First-principles data

- clean, 2×1-reconstructed (001) face of silicon, band of the Ge-H stretch of GeH2 bonded to Ge (mixed with the antisymmetric Ge-H stretch of GeH2 bonded to two Ge; the higher in wavenumber of 2 such; one mode per cell) at the reacting site after the step Ge2H6(g) → Ge2H5* + H* (at the two atoms of one dimer (bare Si and bare Ge)), 2.4 nm² supercell: r2SCAN+rVV10 (remark: the product may have lower forms) average bond length for the stretching mode 1.530 angstrom, bond-projected interatomic force constant in Cartesian coordinates 16.0 eV/Å², band composition (share of the assigned motion) 58 %
- β-phase Si₃N₄ (0001) surface with areal densities of 6.0 NH₂/nm² and 6.0 NH/nm², band of the antisymmetric Si-Cl stretch of Cl bonded to Si (mixed with the symmetric Si-N stretch of NH bonded to two Si; 2 modes per cell) at the reacting site after the step N-H* + SiCl4 → N-SiCl3* + HCl, 1.5 nm² supercell: r2SCAN+rVV10 (remark: the product may have lower forms) average bond length for the stretching mode 2.049 angstrom, bond-projected interatomic force constant in Cartesian coordinates 13.8 eV/Å²
- α-cristobalite SiO2(101) with 4.9 single silanols per nm², band of the symmetric C-H stretch of CH3 bonded to Si (3 modes per cell) at the reacting site before the step O-SiMe3* + AlMe2(OiPr) → O-AlMe(OiPr)* + SiMe4 (earlier: SiMe3(NMe2) binds at O-H and loses NMe2 as HNMe2), 1.6 nm² cell: DFT-PBEsol average bond length for the stretching mode 1.104 angstrom
- aminated monoclinic-phase HfO₂(001) surface with 3.8 nm⁻² bridging NH₂ plus 3.8 nm⁻² bridging OH, band of the antisymmetric N-H stretch of NH2 bonded to two Hf (3 modes per cell) at the reacting site before the step N-H* + HfCl4 → N-HfCl3* + HCl, 1.1 nm² supercell: rev-vdW-DF2 average bond length for the stretching mode 1.023 angstrom
- hydroxylated m-ZrO₂(1̄11) with 4.5 bridging OH/nm², band of the symmetric Mo-O stretch of O bonded to Mo and Zr (one mode per cell) at the reacting site after the step O-H* + MoO2Cl2 → O-MoO2Cl* + HCl, 1.3 nm² supercell: r2SCAN+rVV10 (remark: the product may have lower forms) average bond length for the stretching mode 1.758 angstrom, bond-projected interatomic force constant in Cartesian coordinates 33.7 eV/Å²
- amorphous InGaZnO4 with 6.9 OH per nm², band of the W-O stretch of OH bonded to Ga and W (one mode per cell) at the reacting site after the step O-WF5* + H2O → O-WF4(OH)* + HF (earlier: WF6 binds at O-H and loses F as HF), 1.2 nm² cell: r2SCAN+rVV10 (remark: one small patch, and a learned potential made the glass; the product may have lower forms) average bond length for the stretching mode 2.093 angstrom, bond-projected interatomic force constant in Cartesian coordinates 6.0 eV/Å², band composition (share of the assigned motion) 54 %
- α-Al₂O₃(0001) (hydroxylated, bridging OH: 15.3 nm⁻²), band of the O-H stretch of weakly hydrogen-bonded OH bonded to two Al (the higher in wavenumber of 2 such; one mode per cell) at the reacting site after the step O-SiMe3* + Al2Me6 → O-Al2Me5* + SiMe4 (earlier: SiMe3(NMe2) binds at O-H and loses NMe2 as HNMe2), 1.4 nm² supercell: r2SCAN+rVV10 (remark: the product may have lower forms) average bond length for the stretching mode 0.957 angstrom, bond-projected interatomic force constant in Cartesian coordinates 50.6 eV/Å², H···C hydrogen bond distance 2.27 angstrom
- bare Ir(111), band of the antisymmetric Ga-C stretch of CH3 bonded to Ga (one mode per cell) at the reacting site after the step GaMe3 → GaMe2* + Me*, 1.0 nm² cell: r2SCAN+rVV10 (remark: the product may have lower forms) average bond length for the stretching mode 1.991 angstrom, bond-projected interatomic force constant in Cartesian coordinates 8.8 eV/Å²
- W(110) with 0.5 ML O in threefold hollows, (2×1), band of the W-O stretch of O bonded to Hf and two W (one mode per cell) at the reacting site after the step HfCl4 → HfCl3* + Cl*, 1.1 nm² supercell: rev-vdW-DF2 (remark: the product may have lower forms) average bond length for the stretching mode 2.167 angstrom
- clean, 2×1-reconstructed (001) face of germanium, band of the antisymmetric B-H stretch of BH2 bonded to two Ge (one mode per cell) at the reacting site after the step BH3(g) → BH2* + H* (at the two atoms of one dimer (bare Ge and bare Ge)), 2.6 nm² supercell: r2SCAN+rVV10 (remark: other bonds also changed, which the equation doesn't show; the product may have lower forms) average bond length for the stretching mode 1.201 angstrom, bond-projected interatomic force constant in Cartesian coordinates 20.7 eV/Å²